Q: What does TASK give for O on C's site near the interface of nitrided SiO2 on the polar faces of 4H-SiC (0.9 Å into the 4H-SiC from interface 1, the Si face, (0001), of 4H-SiC against nitrided SiO2) (remark: one site in one model; shallow levels aren't counted)?
A: The thermodynamically stable charge state with EF at the 4H-SiC valence band maximum is 2 e and the stable charge state at the CBM of 4H-SiC is 0.00 e.

Q: What does optB86b-vdW on r²SCAN geometries give for vacancy-mediated migration of Zn in Ni2Al3 (P-3m1) (on Ni's site, paired with a vacancy of Ni, rich limits set by the pure elements or spontaneous vacancies, ignoring other compounds) (remark: the same calculation in r2SCAN missed its lab check; an upper bound; diffusion in real samples may be far faster)?
A: The diffusion activation energy at the equilibrium vacancy concentration under Ni-rich conditions is 4.57 eV and the diffusion activation energy at the equilibrium vacancy concentration under Al-rich conditions is 3.03 eV.